[r²SCAN] monoclinic TbCuSeS (1 1 -1) surface (P2_1/c) (remark: 4f levels left out): ionization energy = 5.24 eV